| formula | symmetry | case | functional | remark | result |
|---|---|---|---|---|---|
| gas-phase ion-pair formation e⁻ + ZnMe(SiH3) → Zn(SiH3)⁺ + CH3⁻ + e⁻ | - | - | CCSD(T)//ωB97X-D3(BJ) | not checked against measurements | reaction threshold energy from thermochemistry at 0 K 9.89 eV |
| wurtzite GaN | P63mc | As on N's site next to a vacancy of Ga, charge -2, spin 1/2, about Cs symmetry, nucleus: Ga with 3 N at 1.94 to 1.97 Å and 1 As at 2.37 Å, 2.37 Å from the atom with the most spin | DD-PBE0 on HSE06 geometries | the isotropic part lacks core polarization | ⁶⁹Ga isotropic hyperfine coupling 77.5 MHz; anisotropic part (A∥ − a_iso)/2 of the ⁶⁹Ga hyperfine interaction 10.4 MHz |
| N on O's site with added H near the interface of amorphous SiO2 on amorphous InGaZnO4 (model 2) | - | 1.5 Å into the amorphous InGaZnO4 from interface 1 | HSE06 hybrid DFT | one site in one model; a metastable level; the passivant doesn't stay bonded at the defect; a nearby site is lower; a lower state of another sort isn't counted; includes a wider rearrangement of the stack; an unsure charge correction; its depth differs with its charge; this method missed its lab check | thermodynamic charge-state transition energy (+4/+3) measured from the valence band top of amorphous InGaZnO4 1.52 eV |
| Ru (0001), bare | - | H2O adsorbed on a full inhibitor layer of ethanol (bound by EtOH → C2H5O* + ½ H2; 5.7 per nm²), 1.57 nm² cell | r2SCAN+rVV10 | this method missed its lab check on layers' densities and losses; includes a rearrangement of the surface | energy of molecular adsorption, with negative values meaning bound -0.56 eV |
| surface dissociation step SiCl2F2* + * → SiClF2* + Cl* on Ni/Si-terminated NiSi(111) | - | - | rev-vdW-DF2 | this method missed its lab check | forward activation barrier from the adsorbed reactant 0.60 eV; E_TS − E(gas-phase reactant) 0.26 eV |
| gas-phase reaction TaF4(OEt) → TaHF4 + MeCHO | - | - | r2SCAN-D4//PBE0-D3(BJ) | not checked against measurements | ΔrH(298 K) 233.0 kJ mol⁻¹ |
| CdI2-type vanadium diiodide | - | - | rev-vdW-DF2 | not checked against measurements; open d shells are described poorly without a U | ΔH_f(298 K) from V(s) and I2(g, 1 bar), harmonic approximation -0.714 eV/atom |
| gas-phase reaction GeMe3(SiMe3) → GeMe3 + SiMe3 | - | - | PBE0-D3(BJ) | - | bond dissociation enthalpy (BDE) at 298 K 304.3 kJ mol⁻¹; ΔS_rxn at 298 K and 1 bar 181 J/(mol K) |
| W (110), bare | - | reaction OctSH → C8H17S* + H* (OctSH = 1-octanethiol), 1.48 nm² cell | RPBE//r2SCAN+rVV10 | not checked against measurements | reaction energy to the adsorbed products relative to the separated reactants (annealed surface) -1.83 eV |
| Mo thermal ALD process MoCl4/O2/H2 on Mo(110) | - | doses: 10 Pa for 2 s then 100 Pa for 10 s then 100 Pa for 10 s, with 5 s purges | a mean-field microkinetic model on RPBE//rev-vdW-DF2 (worse than guessing on published processes) | this model missed its lab check; saturation is unsure, as dense layers rebuild the surface; etching; that may be false, as this functional puts deposition too far uphill; etching may be this functional's error | net growth per cycle (GPC) of Mo at 400 °C -0.49 atoms/nm² |
| HCOOH on bare alpha-Al2O3(0001) | - | coverage 0.73 per nm², intact | ωB97M-V//r2SCAN+rVV10 | at best metastable, as a reacted form is lower in r2SCAN+rVV10 | E_slab+ads − E_slab − E_ads,free -1.53 eV |
| free pair of neutral magnesium and krypton atoms | - | lowest electronic state found, relative to the separate atoms | scalar-relativistic ωB97M-V | not checked against measurements | interatomic potential at 3 Å 0.258 eV; interatomic potential at 3.25 Å 0.124 eV; interatomic potential at 3.5 Å 0.052 eV; interatomic potential at 3.75 Å 0.014 eV |
| diamond cubic silicon | Fd-3m | As substitutional complexed with a single vacancy, in its lowest form at each charge | DD-r2SCAN | the spin is unsure | lowest principal value of the force dipole tensor at defect charge q = -1, Fermi level at the top of the valence band (positive when it dilates the crystal) -27.8 eV; median eigenvalue of P_ij for q = -1 and E_F = E_v (positive = lattice expansion) -8.3 eV; maximum eigenvalue of the elastic dipole tensor P_ij for q = -1 and E_F = E_VBM (positive = expansive) -2.9 eV |
| gaseous TeO2 | - | name: tellurium dioxide | r2SCAN-D4//ωB97X-D3(BJ) | this method's mean absolute error is over its lab check's limit | EA (adiabatic) 2.25 eV |
| B segregated at the Σ7 (321)[-111] symmetric tilt grain boundary in fcc Rh | - | one solute atom per 0.81 nm² | DFT (PBEsol) | only its sign in r2SCAN was checked against measurements | change in Griffith work of interfacial separation per solute atom (Rice-Wang, negative if embrittling), solute at the energetically preferred site on either fracture surface 0.28 eV |
| the gas-phase protolysis WCl6 + HI → WCl5I + HCl | - | - | PW6B95-D3(BJ)//ωB97X-D3(BJ) | the same calculation in ωB97M-V missed its lab check on activation energies | enthalpic barrier at 298 K from infinitely separated reactants along the singlet reaction path 117.7 kJ mol⁻¹ |